Relaxed structures from a DFT study of the aqueous equilibrium [Zn(H2O)6]²⁺ + C10H8N2 ⇌ [Zn(C10H8N2)(H2O)4]²⁺ + 2 H2O; ligand, in any protonation state: 2,2′-bipyridine

They can include metastable forms and fragments. Learned potentials proposed many of the starting structures.

A dissolved species (10 C, 16 H, 2 N, 4 O and 1 Zn atoms, charge +2, singlet), relaxed in B3LYP-D4 in a continuum of water:
33
pbc="F F F"
Zn -0.371 -0.962 1.008
N 0.599 -0.805 -0.865
C 1.173 -1.81 -1.536
C 1.81 -1.617 -2.761
C 1.843 -0.328 -3.293
C 1.241 0.717 -2.592
C 0.619 0.447 -1.368
C -0.053 1.497 -0.555
C -0.12 2.839 -0.948
C -0.775 3.755 -0.125
C -1.348 3.317 1.069
C -1.241 1.966 1.396
N -0.611 1.091 0.604
H 1.118 -2.8 -1.081
H 2.268 -2.462 -3.277
H 2.333 -0.132 -4.25
H 1.258 1.727 -2.999
H 0.331 3.17 -1.882
H -0.835 4.806 -0.419
H -1.871 4.001 1.738
H -1.667 1.567 2.318
O -2.315 -1.503 0.182
O -1.392 -0.926 2.894
O -0.051 -3.067 1.276
O 1.442 -0.586 2.176
H -2.318 -2.368 -0.259
H -2.634 -0.877 -0.489
H -0.831 -1.118 3.663
H -2.149 -1.53 2.965
H 0.872 -3.362 1.203
H -0.352 -3.385 2.143
H 2.01 0.101 1.79
H 2.017 -1.362 2.275

A dissolved species (10 C, 14 H, 2 N, 3 O and 1 Zn atoms, charge +2, singlet), relaxed in B3LYP-D4 in a continuum of water:
30
pbc="F F F"
Zn 1.459 0.311 -0.361
N 0.037 -1.226 -0.424
C 0.23 -2.452 -0.926
C -0.778 -3.414 -0.928
C -2.019 -3.073 -0.386
C -2.213 -1.794 0.136
C -1.155 -0.88 0.102
C -1.254 0.506 0.633
C -2.422 1.02 1.203
C -2.426 2.33 1.681
C -1.266 3.099 1.582
C -0.138 2.523 1.002
N -0.138 1.264 0.541
H 1.221 -2.662 -1.336
H -0.588 -4.404 -1.344
H -2.835 -3.798 -0.368
H -3.176 -1.517 0.561
H -3.32 0.409 1.275
H -3.332 2.745 2.129
H -1.226 4.126 1.946
H 0.794 3.081 0.903
O 2.829 1.922 -0.196
O 2.861 -0.814 0.673
O 1.725 0.346 -2.422
H 2.557 0.731 -2.743
H 2.586 2.73 -0.678
H 2.844 -1.774 0.522
H 3.794 -0.549 0.603
H 3.731 1.71 -0.488
H 1.62 -0.498 -2.892

A dissolved species (10 C, 16 H, 2 N, 4 O and 1 Zn atoms, charge +2, singlet), relaxed in B3LYP-D4 in a continuum of water:
33
pbc="F F F"
Zn 0.148 -1.366 -0.324
N -1.331 0.129 -0.223
C -2.624 -0.04 -0.525
C -3.549 0.999 -0.426
C -3.098 2.248 0.002
C -1.749 2.419 0.314
C -0.879 1.331 0.192
C 0.574 1.417 0.504
C 1.187 2.596 0.943
C 2.555 2.589 1.214
C 3.28 1.409 1.044
C 2.601 0.274 0.604
N 1.289 0.284 0.343
H -2.919 -1.037 -0.854
H -4.595 0.824 -0.68
H -3.79 3.088 0.093
H -1.386 3.39 0.648
H 0.61 3.51 1.073
H 3.048 3.501 1.557
H 4.351 1.361 1.246
H 3.123 -0.673 0.458
O 0.55 -0.982 -2.435
O 1.775 -2.764 -0.344
O -0.286 -2.107 1.685
O -1.177 -2.933 -0.965
H -0.228 -0.677 -2.929
H 0.884 -1.745 -2.933
H 1.502 -3.651 -0.633
H 2.518 -2.525 -0.922
H 0.502 -2.425 2.156
H -0.67 -1.429 2.265
H -1.269 -3.666 -0.335
H -0.95 -3.346 -1.814

A dissolved species (10 C, 16 H, 2 N, 4 O and 1 Zn atoms, charge +2, singlet), relaxed in B3LYP-D4 in a continuum of water:
33
pbc="F F F"
Zn -1.112 -0.797 0.144
N 0.428 0.104 1.261
C 0.564 0.032 2.59
C 1.613 0.657 3.262
C 2.543 1.378 2.512
C 2.397 1.45 1.126
C 1.318 0.797 0.52
C 1.081 0.817 -0.949
C 1.913 1.501 -1.842
C 1.619 1.467 -3.206
C 0.505 0.752 -3.647
C -0.278 0.096 -2.699
N 0.006 0.132 -1.392
H -0.193 -0.545 3.124
H 1.692 0.576 4.347
H 3.38 1.882 2.999
H 3.116 2.009 0.53
H 2.78 2.054 -1.485
H 2.259 1.996 -3.915
H 0.24 0.699 -4.704
H -1.158 -0.478 -2.995
O -2.586 -1.658 -1.153
O -0.027 -2.682 -0.023
O -2.435 0.924 0.396
O -2.112 -1.683 1.833
H -3.077 -1.022 -1.7
H -3.265 -2.15 -0.663
H -0.519 -3.395 -0.463
H 0.257 -3.057 0.826
H -2.334 1.377 1.249
H -3.382 0.724 0.325
H -2.989 -1.312 2.022
H -2.245 -2.643 1.772

A dissolved species with 12 outer waters (10 C, 40 H, 2 N, 16 O and 1 Zn atoms, charge +2, singlet), relaxed in B3LYP-D4 in a continuum of water:
69
pbc="F F F"
Zn 0.871 -0.159 -0.377
N 2.59 0.606 0.654
C 2.928 0.293 1.91
C 3.963 0.938 2.586
C 4.66 1.947 1.919
C 4.311 2.265 0.607
C 3.265 1.566 -0.008
C 2.845 1.815 -1.414
C 3.481 2.748 -2.242
C 3.044 2.893 -3.559
C 1.991 2.103 -4.02
C 1.404 1.202 -3.132
N 1.818 1.071 -1.868
H 2.341 -0.493 2.387
H 4.209 0.652 3.61
H 5.473 2.483 2.414
H 4.851 3.045 0.074
H 4.308 3.352 -1.873
H 3.529 3.616 -4.218
H 1.623 2.179 -5.044
H 0.573 0.567 -3.44
O -0.707 -0.645 -1.66
O 1.819 -2 -1.037
O -0.306 1.58 0.296
O 0.232 -1.207 1.356
H -1.257 0.09 -2.021
H -1.333 -1.361 -1.375
H 1.18 -2.701 -1.322
H 2.359 -2.409 -0.343
H 0.06 1.99 1.12
H -1.19 1.214 0.555
H -0.133 -0.648 2.084
H -0.355 -2.001 1.33
O -0.956 0.356 3.279
H -1.763 0.477 2.743
H -1.24 -0.055 4.131
O -0.692 3.405 -1.685
H -0.51 2.819 -0.907
H -1.199 4.15 -1.33
O 0.499 2.591 2.705
H 0.043 1.813 3.106
H 1.44 2.464 2.901
O -2.204 1.417 -2.707
H -1.692 2.228 -2.446
H -2.273 1.438 -3.674
O -1.626 -0.818 5.671
H -2.477 -1.285 5.656
H -1.718 -0.172 6.39
O 0.063 -5.451 0.535
H 0.963 -5.488 0.892
H 0.149 -5.006 -0.341
O -4.319 0.904 -1.108
H -5.008 1.585 -1.139
H -3.626 1.175 -1.764
O -4.842 -1.775 -1.5
H -4.749 -0.802 -1.359
H -5.524 -2.059 -0.873
O 0.019 -3.928 -1.767
H -0.888 -3.552 -1.691
H 0.083 -4.3 -2.66
O -2.317 -2.678 -0.997
H -3.261 -2.422 -1.142
H -2.21 -2.91 -0.047
O -2.662 0.356 0.997
H -2.446 -0.565 0.777
H -3.34 0.615 0.326
O -1.42 -3.382 1.478
H -0.897 -4.199 1.268
H -1.847 -3.536 2.333
